When a configurationally random alloy of As2Te1.5Se1.5 (C2/m) is calculated with r²SCAN+rVV10, the mean nearest-neighbour As–Te distance is 2.81 Å and the mean nearest-neighbour As–Se distance is 2.64 Å.